Y<sub>2</sub>IrIn (space group P4/mmm) by DFT (r2SCAN) → mean Bader basin volume (Y) 15.9 Å³, mean Bader basin volume (Ir) 28.8 Å³, mean Bader basin volume (In) 33.3 Å³
GaBrCl (space group C2/m) by r2SCAN+rVV10 → elastic constant (C46) -1.1 GPa
dinickel trisulfide (space group R-3) by hybrid DFT (HSE06) → calculated band gap 0.25 eV
C<sub>24</sub>H<sub>20</sub>N<sub>4</sub>O<sub>4</sub> (space group P-1) by r2SCAN+rVV10 → electrons per atom (filled shells, C 2p) 2.6, band centre from the valence band top (filled shells, C 2p) -5.48 eV, electrons per atom (filled shells, H 1s) 0.6, band centre from the valence band top (filled shells, H 1s) -6.74 eV, electrons per atom (filled shells, O 2p) 4.7, band centre from the valence band top (filled shells, O 2p) -3.38 eV
Ta<sub>6</sub>Nb<sub>5</sub> (space group C2/m) by DFT (r2SCAN) → wavelength (dip in reflectance) 560 nm, reflectance (dip in reflectance) 44 %
C<sub>14</sub>H<sub>14</sub>Cl<sub>2</sub>HgN<sub>2</sub>O (space group P-1) by r2SCAN+rVV10 → field gradient Vzz (O) 16.2 ×10²¹ V/m², field gradient's asymmetry (O) 0.64, quadrupole coupling size (O) 10.0 MHz, highest NQR line (O) 2.82 MHz
Sr<sub>2</sub>Zn<sub>3</sub>GaGe<sub>4</sub> (space group P-4m2) by DFT (r2SCAN) → resistivity times mean free path along worst axis 332 ×10⁻¹⁶ Ω m²
RaCa2(CO3)2F2 (space group Cmcm) by DFT (r2SCAN) → electrons per atom (filled shells, C 2p) 1.4, band centre from the valence band top (filled shells, C 2p) -5.73 eV, electrons per atom (filled shells, O 2p) 4.9, band centre from the valence band top (filled shells, O 2p) -2.85 eV, electrons per atom (filled shells, F 2p) 5.8, band centre from the valence band top (filled shells, F 2p) -2.73 eV
Rh5Zn2SnB2 (space group P4/mbm) by DFT (r2SCAN) → states at Fermi level with spin-orbit coupling 0.23 per eV per atom
Ba11Nb6S28 (space group P1) by r2SCAN+rVV10 shifted to the HSE06 gap → calculated onset above band gap 0.38 eV, onset of direct absorption at 10 per μm 2.22 eV, direct absorption at 589 nm 7.2 per μm, efficiency of an ideal solar cell 0.5 μm thick by direct absorption 24.1 %
Sc<sub>5</sub>Mg<sub>4</sub>Ag (space group P4/mmm) by DFT (r2SCAN) → field gradient Vzz (Ag) -3.19 ×10²¹ V/m², field gradient's asymmetry (Ag) 0.00
Pd<sub>8</sub>Cu<sub>2</sub>Al (space group C2/m) by DFT (r2SCAN) → plasma frequency 4.02 eV, rms Fermi velocity 3.28 ×10⁵ m/s, resistivity times mean free path 13.2 ×10⁻¹⁶ Ω m², lowest plasma frequency 3.48 eV, highest plasma frequency 4.56 eV, resistivity times mean free path along best axis 11.6 ×10⁻¹⁶ Ω m²
Y<sub>2</sub>RuZn (space group P4/mmm) by DFT (r2SCAN) → mean Bader charge (Y) 1.51 e, mean Bader charge (Ru) -1.86 e, mean Bader charge (Zn) -1.16 e
Sc2PtSn2 (space group C2/m) by DFT (r2SCAN) → colour CIELAB (L*) 76, colour CIELAB (a*) -1, colour CIELAB (b*) 0.00, colour CIELAB (C*) 1
NiRuSbO<sub>6</sub> (space group P-31c) by r2SCAN+U → field gradient Vzz (Ni) -0.46 ×10²¹ V/m², field gradient's asymmetry (Ni) 0.43, quadrupole coupling size (Ni) 1.81 MHz, highest NQR line (Ni) 0.931 MHz, field gradient Vzz (Ru) 1.98 ×10²¹ V/m², field gradient's asymmetry (Ru) 0.07
CaLa2Cu4Si4 (space group Immm) by DFT (r2SCAN) → elastic constant (C44) 59.3 GPa, elastic constant (C55) 56.4 GPa, elastic constant (C66) 49.2 GPa
LiPaZrSe4 (space group Imma) by r2SCAN+rVV10 → site moments (Pa) 1.00 μB, site moments (Zr) 0.41 μB
NbRh<sub>5</sub>In<sub>4</sub> (space group P4/mmm) by DFT (r2SCAN) → electrons per atom (filled shells, Nb 4d) 4.0, band centre from the Fermi level (filled shells, Nb 4d) -2.81 eV, electrons per atom (filled shells, Rh 4d) 8.4, band centre from the Fermi level (filled shells, Rh 4d) -2.60 eV, electrons per atom (filled shells, In 5s) 1.0, band centre from the Fermi level (filled shells, In 5s) -6.93 eV
monoclinic Cs2NaAsO4 (space group No. 11) by r2SCAN shifted to the HSE06 gap → onset of direct absorption at 1 per μm 6.29 eV, calculated onset above band gap 0.67 eV, onset of direct absorption at 10 per μm 6.85 eV, direct absorption at 589 nm 0.00 per μm, efficiency of an ideal solar cell 0.5 μm thick by direct absorption 0.0 %
GdO2 (space group C2/m) by DFT (r2SCAN) → bulk over shear modulus 2.57, longitudinal sound speed 5.41 km/s, transverse sound speed 2.74 km/s, mean sound speed 3.07 km/s, Debye temperature 384 K, minimum lattice thermal conductivity 1.1 W/(m K)
LaMgNi (space group P-62m) by DFT (r2SCAN) → shear modulus 20.5 GPa, Young's modulus 55.0 GPa, Poisson ratio 0.34, density 5.53 g/cm³, hydrostatic bulk modulus 57.2 GPa, universal anisotropy index 0.64
Sc<sub>6</sub>InS<sub>4</sub> (space group Cmcm) by DFT (r2SCAN) (remark: metallic, and in good metals electrons carry most of the heat) → electronic thermal conductivity by Wiedemann Franz at 300 K 7.6 W/(m K), bulk over shear modulus 1.83, longitudinal sound speed 6.34 km/s, transverse sound speed 3.56 km/s, mean sound speed 3.97 km/s, Debye temperature 439 K, minimum lattice thermal conductivity 1.0 W/(m K)
Rh<sub>2</sub>MoIn (space group P4/mmm) by DFT (r2SCAN) → absorption of a small sphere in water (400 to 700 nm) 11 μm²/μm³, absorption of a small sphere in water (700 to 1350 nm) 3.4 μm²/μm³
CuSb<sub>2</sub>Xe<sub>2</sub>F<sub>16</sub> (space group P2<sub>1</sub>/c) by r2SCAN+rVV10 → calculated least direct gap 1.24 eV, calculated band gap with spin-orbit coupling 1.24 eV
Ag<sub>2</sub>PdRuF<sub>8</sub> (space group P-1) by DFT (r2SCAN) → shear modulus 10.2 GPa, Young's modulus 28.1 GPa, Poisson ratio 0.37, density 5.48 g/cm³, hydrostatic bulk modulus 32.4 GPa, universal anisotropy index 8.4
AgTaTeO<sub>6</sub> (space group P-31c) by DFT (r2SCAN) → calculated least direct gap 1.22 eV, calculated band gap with spin-orbit coupling 1.07 eV
Ti4Ga5Al (space group P4/m) by DFT (r2SCAN) → bulk modulus 120 GPa
Ta<sub>3</sub>Mn<sub>2</sub> (space group P4/mmm) by DFT (r2SCAN) → calculated band gap 0.00 eV
Y<sub>4</sub>IrTe (space group Pnma) by DFT (r2SCAN) → magnetisation 0.031 T, spin polarisation at Fermi level 0.0 %
Bi3SeBr7 (space group P3m1) by r2SCAN shifted to the HSE06 gap + spin-orbit coupling → refractive index at long wavelengths 2.55, electronic permittivity 6.51, refractive index at 589 nm 2.98, birefringence at long wavelengths 0.120, birefringence at 589 nm 0.263, onset of direct absorption at 1 per μm 2.28 eV
Ba<sub>3</sub>FeO<sub>4</sub> (space group R-3c) by r2SCAN+U → Curie Weiss temperature -0.33 K
Li<sub>4</sub>Nb<sub>3</sub>V<sub>3</sub>Sb<sub>2</sub>O<sub>16</sub> (space group Cm) by r2SCAN+U → energy of formation -2.40 eV per atom